| formula | symmetry | theory | result |
|---|---|---|---|
| trigonal Ti2Au3C | P-3m1 | r²SCAN | volumetric mass density 12.68 g/cc; cohesive energy per atom 5.10 eV atom⁻¹; DOS at E_F 0.464 per eV per atom |
| monoclinic RbY5Te14 | P21/m | r2SCAN+rVV10 | volumetric mass density 5.93 g/cc; cohesive energy per atom 4.06 eV atom⁻¹ |